| Formula | Space group | Case | measured | Functional | Remark | Result |
|---|---|---|---|---|---|---|
| Ba-Fe-Al compound BaFeAl3 | Pm-3m, No. 221 | neutral C at an interstitial site, 35-site supercell | - | HSE12s | - | density of electronic states g(E) within roughly 0.4 eV on either side of the Fermi level 0.259 states/eV per atom |
| Ti2Ir2Co2ZnAl | P-4m2, No. 115 | neutral Zn-on-Ti antisite (site 1 of 2), 32-site supercell | - | r²SCAN+rVV10 | - | density of electronic states g(E) within roughly 0.4 eV on either side of the Fermi level 0.398 states/eV per atom; spin polarisation of the electronic states near the Fermi level 20.10 %; total spin magnetic moment of the cell 4.081 Bohr magnetons; maximum local spin moment 1.063 Bohr magnetons |
| Cu2ZnSnSe2Te2 | Fmm2, No. 42 | neutral Zn-on-Cu antisite, 32-site supercell | - | r2SCAN | - | density of electronic states g(E) within roughly 0.4 eV on either side of the Fermi level 0.192 states/eV per atom |
| Rb2OsF6 | Fm-3m | neutral F vacancy, 36-atom cell | - | r²SCAN+D3(BJ)-ATM | doubtful: the cells may differ in a second way, such as a distortion that only some of them made, so their differences needn't come from the stated change | density of electronic states g(E) within roughly 0.4 eV on either side of the Fermi level 0.289 states/eV per atom |
| zirconium molybdenum germanide (Zr2MoGe6) | C222, No. 21 | - | - | LDA | - | density of electronic states g(E) within roughly 0.4 eV on either side of the Fermi level 0.333 states/eV per atom |
| magnesium lutetium germanide (MgLu2Ge2) | P4/mbm, No. 127 | Si at the Ge position, 1/12 substitution | - | PBEsol | - | density of electronic states g(E) within roughly 0.4 eV on either side of the Fermi level 0.305 states/eV per atom |
| Nb-Ta-Mo-W compound Nb2TaMo5W | Cm, No. 8 | - | - | r2SCAN | - | density of electronic states g(E) within roughly 0.4 eV on either side of the Fermi level 0.496 states/eV per atom; ΔH_mix relative to Nb2TaW6 (C2/m) and Nb2TaMo6 (C2/m) -4.108 meV per atom |
| Mn2IrRhCo2Al2 | P-4m2 | neutral Mn-on-Rh antisite, 32-atom cell | - | BEEF-vdW | doubtful | density of electronic states g(E) within roughly 0.4 eV on either side of the Fermi level 0.544 states/eV per atom; spin polarisation of the electronic states near the Fermi level 72.79 %; total spin magnetic moment of the cell 30.11 Bohr magnetons; maximum local spin moment 3.022 Bohr magnetons |
| U-Pd-In compound UPdIn | P31m, No. 157 | - | UPdIn (ZrNiAl type, P-62m): ordered moment 1.5 μB (single crystal, for U, square-up +-++- structure below 8.5 K, neutron diffraction) | rVV10 | - | density of electronic states g(E) within roughly 0.4 eV on either side of the Fermi level 1.758 states/eV per atom; spin polarisation of the electronic states near the Fermi level 65.71 %; maximum local spin moment 2.078 Bohr magnetons |
| keithconnite (Pd20Te7) | - | Cd at the Pd position (site 3 of 4), 1/20 substitution | - | PBEsol | - | density of electronic states g(E) within roughly 0.4 eV on either side of the Fermi level 0.432 states/eV per atom |
| ordered Sn0.2Ge0.8 | Cm, No. 8 | neutral vacancy on the Ge sublattice (site 8 of 8), 30-site supercell | - | PBEsol | - | density of electronic states g(E) within roughly 0.4 eV on either side of the Fermi level 0.240 states/eV per atom |
| Sc2Mn2CSi2 | I4/mmm, No. 139 | - | - | PBEsol | - | density of electronic states g(E) within roughly 0.4 eV on either side of the Fermi level 0.798 states/eV per atom; spin polarisation of the electronic states near the Fermi level -2.67 %; maximum local spin moment 0.500 Bohr magnetons |
| V3WAl2C2 | P3m1 | - | - | HSE06 | - | density of electronic states g(E) within roughly 0.4 eV on either side of the Fermi level 0.429 states/eV per atom |
| Mn-Al compound MnAl6 | Cmcm, No. 63 | Cd at the Al position (site 1 of 3), 1/36 substitution | - | PBEsol | - | density of electronic states g(E) within roughly 0.4 eV on either side of the Fermi level 0.371 states/eV per atom |
| scandium rhodium nickel boride (ScRhNi2B) | P4/mmm, No. 123 | neutral vacancy on the Rh sublattice, 30-site supercell | - | HSE06 | - | density of electronic states g(E) within roughly 0.4 eV on either side of the Fermi level 0.324 states/eV per atom |
| ZrTi3N2 | Amm2 | neutral Ti vacancy (site 2 of 2), 24-atom cell | - | LDA | - | density of electronic states g(E) within roughly 0.4 eV on either side of the Fermi level 0.645 states/eV per atom |
| NbTi3O8 | Pmm2 | neutral Ti vacancy (site 3 of 3), 24-atom cell | - | HSEsol | - | density of electronic states g(E) within roughly 0.4 eV on either side of the Fermi level 0.111 states/eV per atom |
| Co-Fe compound CoFe | P-6m2, No. 187 | - | CoFe (CuZn type, Pm-3m): ordered moment 3 μB (for Fe, ordered state) | r²SCAN+rVV10 | - | density of electronic states g(E) within roughly 0.4 eV on either side of the Fermi level 0.978 states/eV per atom; spin polarisation of the electronic states near the Fermi level -73.85 %; maximum local spin moment 2.745 Bohr magnetons |
| ordered Zr0.25Ti1.75C | Pm, No. 6 | neutral vacancy on the Ti sublattice (site 5 of 5), 36-site supercell | - | r2SCAN | - | density of electronic states g(E) within roughly 0.4 eV on either side of the Fermi level 0.608 states/eV per atom |
| AgCuTl2Cl6 | I4/mmm | Pb substituting for Tl, 1 in 8 | - | LDA (VWN) | - | density of electronic states g(E) within roughly 0.4 eV on either side of the Fermi level 0.256 states/eV per atom |
| Co-In compound CoIn6 | P4/mmm, No. 123 | - | - | HSE06 | - | density of electronic states g(E) within roughly 0.4 eV on either side of the Fermi level 0.503 states/eV per atom |
| hafnium niobium titanium carbide (Hf2NbTi2C5) | R-3m, No. 166 | neutral vacancy on the Ti sublattice, 40-site supercell | - | MS-B86bl | - | density of electronic states g(E) within roughly 0.4 eV on either side of the Fermi level 0.238 states/eV per atom |
| Nb6WRh | Pm-3 | - | - | HSE06 | - | density of electronic states g(E) within roughly 0.4 eV on either side of the Fermi level 0.749 states/eV per atom |
| Ti-Nb-Ir-Co compound TiNb3Ir4Co4 | Imm2, No. 44 | - | - | HSE06 | - | density of electronic states g(E) within roughly 0.4 eV on either side of the Fermi level 0.503 states/eV per atom |
| CaCuO2 | P4/mmm | Pd substituting for Cu, 1 in 8 | - | PBEsol | - | density of electronic states g(E) within roughly 0.4 eV on either side of the Fermi level 0.282 states/eV per atom |
| cobalt nickel arsenide (CoNiAs) | P-62m, No. 189 | neutral H at an interstitial site, 27-site supercell | - | HSE06 | - | density of electronic states g(E) within roughly 0.4 eV on either side of the Fermi level 0.267 states/eV per atom |
| Ta2CN | P-3m1, No. 164 | neutral vacancy on the C sublattice, 32-site supercell | - | vdW-DF3-opt2 | - | density of electronic states g(E) within roughly 0.4 eV on either side of the Fermi level 0.437 states/eV per atom |
| Hf2W2C3Si | P6_3/mmc, No. 194 | - | - | LAK | - | density of electronic states g(E) within roughly 0.4 eV on either side of the Fermi level 0.331 states/eV per atom |
| Ta-Cu-Au-Ga compound Ta8CuAuGa2 | P422, No. 89 | - | - | PBEsol | - | density of electronic states g(E) within roughly 0.4 eV on either side of the Fermi level 0.664 states/eV per atom |
| TaSn3S2Se6 | P3m1, No. 156 | neutral S-on-Se antisite (site 5 of 6), 36-site supercell | - | HSE06+D3(BJ) | - | density of electronic states g(E) within roughly 0.4 eV on either side of the Fermi level 0.171 states/eV per atom |
| Mg-Cr-Pd compound MgCrPd6 | Pmmm, No. 47 | - | - | r2SCAN | - | density of electronic states g(E) within roughly 0.4 eV on either side of the Fermi level 0.911 states/eV per atom; maximum local spin moment 3.480 Bohr magnetons |
| La-Ag compound LaAg5 | P6/mmm, No. 191 | - | - | r2SCAN | - | density of electronic states g(E) within roughly 0.4 eV on either side of the Fermi level 0.592 states/eV per atom |